Al2FeHf3C (#227) was studied in DFT (PBE), where its largest spin moment on one atom equals 0.330 μB.
Within DFT (r2SCAN), ordered K0.5Na0.5Br (#164) (at the lattice parameters of KAgBr2) is found to have a calculated smallest direct gap of 5.112 eV.
Within optB88-vdW, 1T-PdSe2 (P-3m1) (at 3 GPa) is found to have a density of states within about 0.2 eV of the Fermi level of 0.440 states/eV per atom.
Within DFT (PBEsol), SrCdF4 (P4/mmm) is found to have a mean electron effective mass of 0.50 electron masses.